{"compound": "junction between GaAs and GaSb0.25P0.75 on a (001) GaAs substrate", "method": "HSE06 + spin-orbit coupling", "remark": "the electron barrier from the first layer into the second and hole barrier from the first layer into the second missed their lab checks", "conduction-band offset (GaSb0.25P0.75 minus GaAs) [eV]": 0.299}